Computed values

With r2SCAN, we obtain for Fe9Co3Ni4 (space group Pm-3m) a density of 8.26 g/cm³, an energy above competing phases of 66 meV/atom, a cohesive energy of 4.75 eV/atom and a states at Fermi level of 1.09 per eV per atom.
Calculations on LaFeSiH (space group P4/nmm) with r2SCAN yield a volume of 16.6 Å³/atom.
With PBE, we obtain for BaLaMnH6 (space group P4/nmm) a density of 5.07 g/cm³ and a cohesive energy of 3.10 eV/atom.
Calculations on BaCaMn2O6 (space group P-62c) with r²SCAN+U yield a largest atomic moment of 2.54 μB, a magnetisation of 0.00 T and a lead of parallel spins over the best other order of -62 meV per magnetic atom.